DFT results

GGA-PBEsol predicts that ordered Mg0.5Hg0.5Al2O4 (F-43m) has a mh* (harmonic average over directions) of 0.879 mₑ.

Experimentally, Co (P63/mmc) has an ordered moment of 1.72 μB (for Co, 0 K, neutron diffraction). GGA-PBE gives hcp Co (P63/mmc) a DOS near EF (about ±0.2 eV) of 0.898 states/eV per atom, an avg. Fermi velocity vF of 3.565 10⁵ m/s, a DOS spin polarization near EF of -65.92 % and a largest on-site spin moment of 1.642 Bohr magnetons.

r²SCAN predicts that HfNb5N6 (R32) has a V/N of 10.8 A^3/atom.

GGA-PBEsol gives ε-cobalt monosilicide a V/N of 10.6 A^3/atom.

WC predicts that thortveitite-type zinc pyrovanadate has a calculated E_gap of 2.03 eV.

PET-OMAD-S (machine-learned potential) gives Ba3In2O5Cl2 (I4/mmm) a softest optical mode frequency at q = 0 (negative if unstable) of 14.53 1/cm.

SevenNet-l3i5 (machine-learned potential) gives InAlO3 (R-3c) (remark: without LO-TO splitting) an ω_max(Γ) of 697 1/cm.

PET-OMat-S (machine-learned potential) gives Nb2CrN3 (P-6m2) a V/N of 10.3 A^3/atom.